Crystal  Space group  measured  Theory  Computed band-gap energy [eV]
zinc-blende CdTe  F-43m  band gap = 1.45 eV (298 K)  HSE06  1.52